First-principles data

## BiScO2 (No. 2)
r2SCAN+rVV10 results
density: 6.31 g/cm³
decomposition energy (negative if stable): 97 meV/atom
E_coh: 5.74 eV per atom